Simulation summary

According to PBEsol, MgTaSc2 (No. 25) (at p = 8 GPa) (remark: doubtful: the average over energy may be far from the value at the Fermi level itself, and can even change the other way) has a DOS within ~0.2 eV of E_F of 1.171 states/eV per atom.
At the LDA level, ordered Hf0.75Zr0.25 (No. 25) shows a DOS within ~0.2 eV of E_F of 0.830 states/eV per atom and an average Fermi velocity of 3.200 10⁵ m/s.
At the PBE level, MoC (No. 216) shows a DOS within ~0.2 eV of E_F of 0.597 states/eV per atom.
At the r2SCAN+D4 level, SrIn2Si2 (No. 139) (with the lattice vectors of SrAg2Si2) shows a DOS within ~0.2 eV of E_F of 0.460 states/eV per atom.